Simulation summary

rSCAN gives the (100) surface plane of tetragonal ZrO2 (9.0 Å film) an electron affinity of 1.90 eV. Experimentally, ZrO2 (phase not stated) has an electron affinity of 2.5 eV.

GGA-PBE gives the (100) surface plane of monoclinic PtNi3 in C2/m (4.2 Å film) a density of states within about 0.2 eV of the Fermi level of 1.829 states/eV per atom, a spin polarisation near the Fermi level of -74.94 % and a largest spin moment on one atom of 0.802 μB.

rev-vdW-DF2 gives an atomically thin sheet of 2H-MoTe2 in P63/mmc (4 layers) a cleavage energy of 0.36 J/m2.

PBE+D2 gives rhombohedral GeSb2Se4 in R3m a computed widest gap near the Fermi level of 0.272 eV and a computed gap between filled and empty levels of 0.272 eV.

HSEsol predicts that the (11-20) surface plane of trigonal Hg2SSe in P3m1 (6.4 Å film) has a computed band gap of 1.97 eV.

GGA-PBEsol predicts that a neutral vanadium vacancy (Vac(V)) in trigonal Nb2VTiN4 in P-3m1 (32-atom cell) has a mean outward shift of the defect site's first shell of neighbours of 0.072 Å and a largest shift of a host atom of 0.116 Å.

r²SCAN gives the (001) surface plane of monoclinic RuNiGe2 in P21/m (12.6 Å film) (remark: doubtful: it includes the strain energy of another functional's geometry) a surface energy of 1.66 J/m2.

PET-MAD-S 1.6 (machine-learned potential) predicts that a phosphorus atom occupying a germanium lattice site (PGe) (site 6 of 6) in triclinic SiGe in P1 (1 in 24) has a substitution energy of 0.10 eV.